Simulation summary

Calculations on monoclinic BeNaKBr4 (P21/m, No. 11) with r²SCAN+rVV10 yield a mean Bader basin volume V_Bader of K of 21.8 Å3, a mean Bader basin volume V_Bader of Na of 10.1 Å3, a mean Bader basin volume V_Bader of Be of 2.1 Å3 and a mean Bader basin volume V_Bader of Br of 40.1 Å3.
With DFT (r2SCAN), we obtain for tetragonal AgCaF4 (I41/a, No. 88) a density of states effective mass for electrons of 13 m₀, a CB effective density of states at room temperature of 1.2e+21 cm⁻³, an energy offset of the next same-spin conduction band of 3.53 eV, a hole effective mass mp* of 25 m₀, a valence-band density-of-states effective mass of 27 m₀ and a hole effective density of states (Nv) at room temperature of 3.5e+21 cm⁻³.